According to r2SCAN, TiTa<sub>4</sub>N<sub>5</sub> (titanium tantalum nitride) [R-3m, #166] (remark: the magnetic order is undecided) has a largest atomic moment of 0.50 μB, a magnetisation of 0.00 T, a size of the spin polarisation at Fermi level of 0.00 % and a lead of parallel spins over the best other order of 0.0 meV per magnetic atom.
According to PBEsol, Li5Mo7Si4N18 [P3m1] has a net magnetic moment of 0.00 μB/atom.
At the r2SCAN+rVV10 level, W3SbSe5 [Cm] (remark: the magnetic order is undecided) shows a net magnetic moment of 0.02 μB/atom.
According to the study of doping limits (r2SCAN+rVV10, against HSE06's band edges), GeSi<sub>2</sub> [C222<sub>1</sub>, #20] has a p-type doping limit above the valence-band top of -0.31 eV, a n-type doping limit below the conduction-band bottom of -0.89 eV and a higher doping limit of -0.31 eV.
At the r2SCAN level, RbRu<sub>2</sub>O<sub>6</sub> (rubidium ruthenium oxide) [P6<sub>3</sub>/mcm, #193] shows a formation energy of -1.19 eV/atom.
According to r2SCAN, BaSr<sub>3</sub>Ag<sub>4</sub> intermetallic [Pm, #6] has a shear modulus of 14 GPa and a Young's modulus of 36 GPa.
At the r2SCAN level, the (031) surface plane of Sr<sub>2</sub>BeTiO<sub>5</sub> (strontium beryllium titanium oxide) [Imma, #74] shows a surface energy of 1.15 J/m2.
At the a learned potential (on structures that it relaxed and DFT didn't) level, weberite-type La<sub>3</sub>TaO<sub>7</sub> (ion: O, by: vacancy, directions: 1) shows a migration barrier for O by vacancies along the easiest path, by a learned potential of 1.04 eV.
At the r2SCAN level, the (310) surface plane of Pb<sub>2</sub>TiOF<sub>6</sub> [C2/m, #12] (remark: perhaps lowered by a distortion) shows a surface energy of 0.31 J/m2.
At the HSE06 level, Ca<sub>2</sub>Hf<sub>7</sub>O<sub>16</sub> (calcium hafnium oxide) [R-3, #148] shows a calculated least direct gap of 6.01 eV and a calculated band gap with spin-orbit coupling of 5.98 eV.
Measurements on SnTe (phase not stated) find a band gap of 0.3 eV (4 K, approximate). According to r2SCAN+rVV10, tin telluride [Pnma, #62] has a calculated band gap of 0.28 eV.
At the r2SCAN level, the (112) surface plane of Ca<sub>2</sub>Pd<sub>2</sub>Ga intermetallic [Immm, #71] shows a surface energy of 0.91 J/m2.
According to r2SCAN, BiTi<sub>2</sub>O<sub>4</sub> (bismuth titanium oxide) [C2/m, #12] has a bulk modulus of 36 GPa.
According to r2SCAN, Y4TaN5 [I4] has a volume of 13.7 Å³/atom.
At the r2SCAN+U+rVV10 level, Ti<sub>4</sub>Ge<sub>7</sub>MoF<sub>32</sub> [P1, #1] (remark: the magnetic order is undecided) shows a largest atomic moment of 2.25 μB, a magnetisation of 0.07 T and a lead of parallel spins over the best other order of 0.0 meV per magnetic atom.
According to PBEsol, the (011) surface plane of Zr<sub>6</sub>AgAu<sub>2</sub> intermetallic [Fmmm, #69] has a surface energy of 1.84 J/m2.